InSiGe2C3N (space group Pm)
functional: HISS+SOC
longitudinal speed of sound in a polycrystal: 8.244 km/s
transverse speed of sound in a polycrystal: 4.985 km/s
elastic Debye temperature: 717.0 K

AgRu7 (space group Fm-3m)
functional: N12
longitudinal speed of sound in a polycrystal: 6.428 km/s
transverse speed of sound in a polycrystal: 3.651 km/s
elastic Debye temperature: 503.8 K

tetragonal AlCu₅Mn (space group P4/mmm)
functional: DFT-PBEsol
remark: not the ground state
longitudinal speed of sound in a polycrystal: 4.825 km/s
transverse speed of sound in a polycrystal: 2.137 km/s
elastic Debye temperature: 304.2 K

BaGaO3 (space group Pm-3m)
functional: MACE-MPA-0 (machine-learned potential)
longitudinal speed of sound in a polycrystal: 5.483 km/s
transverse speed of sound in a polycrystal: 2.786 km/s
elastic Debye temperature: 392.6 K